First-principles data

[HSE06+D3(BJ)] TaTi₂Se₆ (space group C2/m), (001) biaxial strain, ε = -1.2%: calculated band-gap energy = 0.00 eV
[HSE06] CdSn₂Se₂Te (space group Cmc2₁), same cell size and shape as PbSn₂Se₂Te: calculated band-gap energy = 0.00 eV